DFT results

Compound	Symmetry	System	Method	Remark	Result
cubic barium ruthenium indium oxide (Ba2RuInO6)	Fm-3m	Cd substituting for In (CdIn), 1 of 4 replaced	r2SCAN	not the ground state	net magnetic moment of the simulation cell (spin only) 11 μB; maximum site-projected spin moment 1.760 μB
BiTaO4	P-1	Ge substituting for Ta (site 1 of 2), 1 in 4	BLYP	-	net magnetic moment of the simulation cell (spin only) 0.988 μB; maximum site-projected spin moment 0.246 μB
scheelite-type SrMoO4	I41/a	Co substituting for Mo, 1 in 8	PBEsol	-	net magnetic moment of the simulation cell (spin only) 1 μB; maximum site-projected spin moment 0.495 μB
tetragonal SrHfO3	I4/mcm	Ag substituting for Sr, 1 in 6	PBEsol0	doubtful	net magnetic moment of the simulation cell (spin only) 0.500 μB; maximum site-projected spin moment 0.087 μB
rhombohedral I1 Li1 Ni2 O6	R3	neutral Ni on the I site (NiI), supercell size: 40 atoms	optB86b-vdW+U	-	net magnetic moment of the simulation cell (spin only) 3 μB; maximum site-projected spin moment 1.792 μB
tetragonal thallium manganese tin telluride (Tl2MnSnTe4)	I-42m	neutral Sn vacancy defect (VSn), supercell size: 32 atoms	HSE06	not the ground state	net magnetic moment of the simulation cell (spin only) 16 μB; maximum site-projected spin moment 4.608 μB
tetragonal manganese rhodium sulfide (MnRh2S4)	I41/amd	Pt substituting for Rh (PtRh), 1 of 8 replaced	HSE06	doubtful	net magnetic moment of the simulation cell (spin only) 0.000 μB; maximum site-projected spin moment 4.378 μB
monoclinic Cl1 Cs1 H1 O1 Rb1	Cm	neutral H vacancy defect (VH), supercell size: 30 atoms	r2SCAN+D4	-	net magnetic moment of the simulation cell (spin only) 1 μB; maximum site-projected spin moment 0.938 μB
trigonal indium manganese vanadium fluoride (InMnVF6)	P312	neutral interstitial O (O(i)), supercell size: 27 atoms	r2SCAN+rVV10	-	net magnetic moment of the simulation cell (spin only) 19 μB; maximum site-projected spin moment 4.390 μB
monoclinic O3 S1	P21/c	P substituting for O (PO) (site 2 of 3), 1 of 24 replaced	r2SCAN+D3(BJ)	-	net magnetic moment of the simulation cell (spin only) 1 μB; maximum site-projected spin moment 0.358 μB
monoclinic vanadium oxide (V2O5)	C2/m	N substituting for O (N(O)) (3-fold site), 1 of 20 replaced	r2SCAN	-	net magnetic moment of the simulation cell (spin only) 1 μB; maximum site-projected spin moment 0.689 μB
monoclinic Ag2 Hg1 S3 Se1 Si1	Cm	Fe substituting for Si (FeSi), 1 of 4 replaced	HLE16	doubtful: the moment doesn't fit the electron count, so bands are partly filled on this k-mesh	net magnetic moment of the simulation cell (spin only) 5 μB; maximum site-projected spin moment 3.556 μB
tetragonal Pd-Ni-Cu compound PdNiCu	I4mm	neutral Cu vacancy defect (VCu), supercell size: 27 atoms	HSE06	doubtful	net magnetic moment of the simulation cell (spin only) 8.993 μB
monoclinic hafnium zirconium vanadium sulfide (Hf2ZrVS8)	P2/m	P substituting for S (P(S)) (next to 2 Hf and 1 V), 1 of 16 replaced	HISS	-	net magnetic moment of the simulation cell (spin only) 1 μB; maximum site-projected spin moment 1.122 μB
HfV2O7	Pa-3	Lu substituting for Hf, 1 in 4	PBEsol	-	net magnetic moment of the simulation cell (spin only) 1 μB; maximum site-projected spin moment 0.053 μB
trigonal Mg2 O4 Si1	P-3m1	Be substituting for Si (BeSi), 1 of 6 replaced	r2SCAN	-	net magnetic moment of the simulation cell (spin only) 2 μB; maximum site-projected spin moment 0.469 μB